Crystal, System, Method, Remark, Result
"Si DB (Si_3 back-bonded) near SiO2/Si0.75Ge0.25(001), with Si0.75Ge0.25 strained to Si", "0.8 Å into the Si0.75Ge0.25 from interface 2, total charge 0, reaction: Si-H → bare Si + H on a nearby anion", r²SCAN, one path at one site in one model; the end is hardly a minimum; the same calculation in HSE06 missed its lab check, "activation energy for the reverse reaction, Ea,r 0.03 eV; reaction energy, ΔE 2.76 eV"
(100)-(2×1) Si0.5Ge0.5 with one H on each dimer atom, "etch step (*Ge)2(*GeH)SiF + HF(g) + H2O(g) → (*Ge)2SiF2 + *GeH2 + H2O(g) (HF breaking the Si-Ge dimer bond, with H2O as the proton's relay), initial bond lengths at one Si site: Si–F 1.61 Å, Si–Ge 2.38, 2.39, 2.45 Å, cell area 1.22 nm²", r2SCAN+rVV10, this method missed its lab check on barriers; a higher saddle may lie on the way; a lower path may exist; one random arrangement of the alloy; the saddle covers only a later part of the step; the saddle covers only part of the step, "Ea,rev (from the adsorbed products) 1.64 eV"
Mo(110) with 3.6 Cl per nm² on its terrace, "etch step *MoOCl2 + *Cl → MoOCl3(g) (the Mo is an adatom, and takes Cl from the terrace), 1.12 nm² cell", rev-vdW-DF2//r2SCAN+rVV10, not checked against measurements; a higher saddle may lie on the way; the product is barely a minimum; the saddle may be that of another motion, "Ea,rev (from the adsorbed products) 0.00 eV"
β-Si3N4(0001) with surface densities of 6.0 NH2/nm² and 6.0 NH/nm², "etch step (*N)2SiF2 + NH3(g) → (*N)SiF2(NH2) + *NH (NH3 breaking the Si-N back bond; once the site has reacted with 1 HF; the site also has a dative bond to *NH2), 1.50 nm² supercell", r2SCAN+rVV10, this method missed its lab check on barriers; other bonds change too, backward reaction barrier 1.65 eV
an N vacancy near the interface of Si3N4 on the polar faces of Al0.25Ga0.75N, "3.9 Å into the Al0.25Ga0.75N from interface 1, the metal face, (0001), of Al0.25Ga0.75N against Si3N4, total charge +2, reaction: H in the N vacancy → the vacancy + H on a nearby anion", r²SCAN, one path at one site in one model; the products have a lower arrangement; not checked against measurements, "activation energy for the reverse reaction, Ea,r 0.76 eV; reaction energy, ΔE 1.44 eV"
near-interface oxygen vacancy in a-HfO2/a-InGaZnO4, "0.7 Å into the amorphous HfO2 from interface 2, total charge 0, reaction: the O vacancy + H2 → 2 H on its cations", r2SCAN+rVV10, one path at one site in one model; a lower spin state wasn't relaxed; not checked against measurements, "activation energy for the reverse reaction, Ea,r 0.94 eV"
near-interface oxygen vacancy in a-Al2O3/a-InGaZn4O7, "2.1 Å into the amorphous Al2O3 from interface 2, total charge +1, reaction: H in the O vacancy → the vacancy + H on a nearby anion", HSE06, one path at one site in one model; not checked against measurements, "activation energy for the reverse reaction, Ea,r 1.20 eV"
InF3(01-12), "ligand transfer F* + AlCl(CH3)2 → Cl* + AlF(CH3)2, which hands Cl to a top In atom (originally bonded to 6 F), 1.17 nm² cell", r2SCAN+rVV10, this method missed its lab check on barriers; a higher saddle may lie on the way; a lower path may exist; other bonds change too; the barrier may be largely the molecule's release from another site; the saddle may be that of another motion, "Ea,rev (from the adsorbed products) 1.64 eV; Ea,overall (largest rise from any state to a later one, incl. desorption) 2.73 eV"
otherwise H-saturated Si(110), "reaction SiH3* + H* → SiH2* + H2(g) (elimination from an adsorbed fragment; the group's H leaves with the other site's H) at two bonded surface atoms (Si-SiH3 and Si-H), 1.25 nm² supercell", HSE06-D3(BJ)//r2SCAN+rVV10 with a ωB97M-V cluster correction, not checked against measurements; the path's product lies well above the lowest, activation energy of the reverse reaction starting from the adsorbed products 0.30 eV
α-cristobalite SiO2(101) with 4.9 Q3 silanols (single Si-OH) per nm², "reaction O-Hf(NEtMe)3* + N2H4 → O-Hf(NEtMe)2(NHNH2)* + HNEtMe (co-reactant's ligand exchange; following O-H* + Hf(NEtMe)4 → O-Hf(NEtMe)3* + HNEtMe; the grafted Hf is bonded to one O and one OH of the surface), 1.63 nm² supercell", r2SCAN+rVV10, this method missed its lab check on barriers; a barrierless path may exist; a higher saddle may lie on the way; a lower path may exist; other bonds change too, activation energy of the reverse reaction starting from the adsorbed products 1.35 eV
bare c(4×4)β-reconstructed GaAs(001) surface, "reaction SiH4(g) → SiH3* + H* (dissociative adsorption) at the two atoms of one dimer (bare As and bare As), dimer located midway along its block, lateral cell area 1.28 nm²", rev-vdW-DF2//r2SCAN+rVV10, r2SCAN+rVV10 missed its lab check on barriers; other bonds change too, backward reaction barrier 0.67 eV
hydroxylated (0001) surface of α-Al2O3 with a bridging OH density of 15.3 nm⁻², "reaction O-H* + O-SiH2(NHtBu)* → (O)2SiH2* + tBuNH2 (later ligand exchange; following O-H* + SiH2(NHtBu)2 → O-SiH2(NHtBu)* + tBuNH2; the grafted Si is bonded to one O of the surface), 1.37 nm² supercell", RPBE//r2SCAN+rVV10, r2SCAN+rVV10 missed its lab check on barriers; a higher saddle may lie on the way; the by-product is still bonded, activation energy of the reverse reaction starting from the adsorbed products 0.40 eV
O vacancy near the interface of monoclinic HfO2(001) on amorphous SiO2, "2.2 Å into the amorphous SiO2 from interface 1, total charge 0, reaction: among the atoms of Si-Si + a free H atom, a step that breaks Si-Si and Si-O and forms Si-H", RPBE, one path at one site in one model; a more direct path may be much lower; not checked against measurements, "activation energy for the reverse reaction, Ea,r 1.23 eV"
near-interface oxygen vacancy in a-Al2O3/a-InGa3Zn2O8, "1.2 Å into the amorphous Al2O3 from interface 1, total charge 0, reaction: the O vacancy + H2 → 2 H on its cations", r2SCAN+rVV10, one path at one site in one model; the products have a lower arrangement; not checked against measurements, "activation energy for the reverse reaction, Ea,r 0.82 eV; reaction energy, ΔE -0.27 eV"
N3≡Ga• dangling bond near the Al2SiO5/GaN(0001) interface, "0.9 Å into the GaN from interface 1, the Ga face, (0001), of GaN against Al2SiO5, total charge 0, reaction: Ga• + H2 → Ga-H + H", r2SCAN+rVV10, "one path at one site in one model; the end was held apart, and is no minimum; the released atom ends up bonded, not free; not checked against measurements", "activation energy for the reverse reaction, Ea,r 0.18 eV; reaction energy, ΔE 0.42 eV"
"dangling bond on an As atom bonded to one Al, one Ga and one In, near the interface of Al2O3 with As-terminated In0.5Ga0.5As(001)", "1.1 Å into the In0.5Ga0.5As from interface 1, the upper As-terminated (001) face of In0.5Ga0.5As against Al2O3, total charge 0, reaction: As-H → bare As + H on a nearby anion", r²SCAN, one path at one site in one model; the end is hardly a minimum; not checked against measurements, "activation energy for the reverse reaction, Ea,r 0.02 eV; reaction energy, ΔE 0.83 eV"
Ge dangling bond back-bonded to three O atoms near the GeO2/Ge(001) interface, "3.7 Å into the amorphous GeO2 from interface 2, total charge 0, reaction: Ge-H + H2O → Ge-OH + H2", HISS, one path at one site in one model; the products have a lower arrangement; not checked against measurements, "activation energy for the reverse reaction, Ea,r 1.80 eV; reaction energy, ΔE 0.66 eV"
"m-HfO2(001), clean surface", "etch step *Hf + *OH + HBr(g) → *Hf-Br + H2O(g) (HBr turning OH into H2O; once the site has reacted with 1 HBr), 1.06 nm² supercell", HSE06-D3(BJ)//r2SCAN+rVV10, "not checked against measurements; a higher saddle may lie on the way; a lower path may exist; the reference surface relaxed to a lower form; the saddle covers only a later part of the step; the saddle covers only part of the step; the surface is metastable, as it has a lower form", "Ea,rev (from the adsorbed products) 0.42 eV"
α-AlF3(01-12) with a single AlF3 ad-unit, "ligand transfer F* + SiCl4 → Cl* + SiFCl3, which hands Cl to the added Al atom (originally bonded to 5 F; already with 2 Cl in place of as many F), 1.92 nm² supercell", r2SCAN+rVV10, this method missed its lab check on barriers; a higher saddle may lie on the way; other bonds change too; the barrier may be largely the molecule's release from another site, "Ea,rev (from the adsorbed products) 0.81 eV"
"O₂Si≡Si• centre near the SiO2/Si(001) interface, model 2", "0.9 Å into the amorphous SiO2 from interface 1, total charge 0, reaction: Si-H + HF → Si-F + H2", r2SCAN+rVV10, one path at one site in one model; not checked against measurements, "activation energy for the reverse reaction, Ea,r 2.58 eV"
Ge(111) with a monolayer of H (one on each outermost Ge atom), "etch step (*Ge)GeF3 + HF(g) → *GeH + GeF4(g) (HF breaking the last Ge-Ge back bond; once the site has reacted with 2 HF), cell area 1.25 nm²", r2SCAN+rVV10, this method missed its lab check on barriers; a barrierless path may exist; may include the relief of strain in an etched pit; other bonds change too, "energy barrier for the reverse reaction, starting from an intermediate 0.76 eV"
near-interface oxygen vacancy in a-Al2O3/a-In3GaZn2O8, "0.6 Å into the amorphous In3GaZn2O8 from interface 2, total charge +2, reaction: H in the O vacancy + H on a nearby anion → the vacancy + H2", HISS, one path at one site in one model; the end is hardly a minimum; not checked against measurements, "activation energy for the reverse reaction, Ea,r 0.02 eV"
Si dangling bond back-bonded to two Si and one O near the interface of the HfO2/SiO2/Si(001) stack, "0.5 Å into the Si from interface 4, the lower (001) face of Si against SiO2, total charge 0, reaction: Si-H + H′2 → Si-H′ + HH′", HISS, one path at one site in one model; the same calculation in HSE06 missed its lab check, "activation energy for the reverse reaction, Ea,r 2.45 eV"
a regular O atom near the interface of amorphous Al2O3 on bixbyite In2O3(001), "5.1 Å into the amorphous Al2O3 from interface 2, total charge +1, reaction: O-H → H on another O, sought towards the channel's middle", HSE06, one path at one site in one model; not checked against measurements, "activation energy for the reverse reaction, Ea,r 0.37 eV"
"AlN(0001) (top-layer Al sites: 75% Al-OH, 25% Al-H2O)", "etch step *Al + *OH + HF(g) + HF(g) → *Al-F + HF(g) + H2O(g) (HF turning OH into H2O, with a second HF as the proton's relay), cell area 1.00 nm²", rev-vdW-DF2//r2SCAN+rVV10, "not checked against measurements; a higher saddle may lie on the way; other bonds change too; the polar slab has an unscreened field; the saddle covers only a later part of the step; the saddle covers only part of the step; the surface is metastable, as it has a lower form", reverse barrier height measured from the adsorbed product state 0.70 eV
near-interface oxygen vacancy in a-SiO2/a-InGaZnO4, "2.2 Å into the amorphous InGaZnO4 from interface 2, total charge 0, reaction: the O vacancy + H2 → 2 H on its cations", RPBE, one path at one site in one model; an end point may not be fully relaxed; the products have a lower arrangement; not checked against measurements, "activation energy for the reverse reaction, Ea,r 1.07 eV; reaction energy, ΔE -0.02 eV"
RuAl(110) with 4.0 F per nm² on its terrace, "etch step *AlF + *F → AlF2(g) (the Al is an adatom, and takes F from the terrace), 1.00 nm² cell", r2SCAN+rVV10, not checked against measurements; a higher saddle may lie on the way; its electronic state is in doubt; r2SCAN+rVV10's magnetism here may be an artefact, "Ea,rev (from the adsorbed products) 0.58 eV"
Ru(0001) with a terrace Cl coverage of 6.0 nm⁻², "etch step *RuCl2 + *Cl → RuCl3(g) (the Ru is an adatom, and takes Cl from the terrace), 1.01 nm² supercell", rev-vdW-DF2//r2SCAN+rVV10, not checked against measurements; the product is barely a minimum, "Ea,rev (from the adsorbed products) 0.02 eV"
otherwise H-covered Si(001) with a (2×1) reconstruction, "reaction SiHCl3(g) → SiHCl2* + Cl* (dissociative adsorption; SiHCl2 goes to the P atom and Cl to the Si atom) at the two atoms of one dimer (bare Si and bare P), 2.36 nm² supercell", HSE06-D3(BJ)//r2SCAN+rVV10, r2SCAN+rVV10 missed its lab check on barriers; its electronic state is in doubt; the saddle covers only part of the step, backward reaction barrier 0.98 eV
near-interface oxygen vacancy in a-HfO2/a-InGaZn4O7, "2.9 Å into the amorphous InGaZn4O7 from interface 2, total charge 0, reaction: the O vacancy + H2 → 2 H on its cations", r2SCAN+rVV10, one path at one site in one model; not checked against measurements, "activation energy for the reverse reaction, Ea,r 1.41 eV"
monolayer h-BN, "etch step ClF3(g) → ClF2 (near the surface, with no covalent bond to it) + F (on 1 B), where the ClF2 is held as an anion (ClF3 breaking its Cl-F bond), cell area 1.35 nm²", HSE06-D3(BJ)//r2SCAN+rVV10, not checked against measurements; a spin crossing wasn't calculated; its electronic state is in doubt, ΔE‡_rev 0.28 eV
Si dangling bond with threefold C back-bonding near the nitrided SiO2/4H-SiC interfaces on the polar c-plane faces, "0.7 Å into the 4H-SiC from interface 1, the Si face, (0001), of 4H-SiC against nitrided SiO2, total charge 0, reaction: Si• + H2 → Si-H + H", HSE06, one path at one site in one model; the end is hardly a minimum; this method missed its lab check, "activation energy for the reverse reaction, Ea,r 0.01 eV; reaction energy, ΔE 0.59 eV"